interstitial C at the asymmetric 86° grain boundary (8 -9 1 5)/(4 -3 -1 -15) in hcp Ru, site ranked 53 of 84 from the most stable by a learned potential, 0.97 solute atoms per nm² by RPBE (remark: not checked against measurements) -> energy of segregation from the most favorable bulk Ru site (negative for exothermic segregation) -0.33 eV